L10 TiGa (space group P4/mmm) / DFT-LDA / formation energy from the elements: -0.56 eV atom⁻¹
Ba2Mg3Si (space group R-3m, #166) / DFT (PBEsol) / formation energy from the elements: -0.16 eV atom⁻¹
Zr2TiPt3GeSi2 (space group Imm2, #44) / HSE06 hybrid DFT / formation energy from the elements: -1.17 eV atom⁻¹
BaCO3 (space group Imm2, #44) / SevenNet-0 (machine-learned potential) / formation energy from the elements: -2.29 eV atom⁻¹; vs expt.: BaCO3 (witherite, Pnma): formation enthalpy = -1216.3 kJ/mol (298 K)
Ag3Mg2BiO6 (space group C2/m, #12) / DFT (PBEsol) / formation energy from the elements: -1.28 eV atom⁻¹
ordered Sn0.5Ge0.5Se0.5Te0.5 (space group Pmc2_1, #26) / optB88-vdW / formation energy from the elements: -0.25 eV atom⁻¹
Ta2CrRu (space group P4/mmm, #123) / HSE06 hybrid DFT / formation energy from the elements: -0.25 eV atom⁻¹
ordered Si2.5Ge1.5C (space group R3m, #160) / DFT-LDA / formation energy from the elements: 0.36 eV atom⁻¹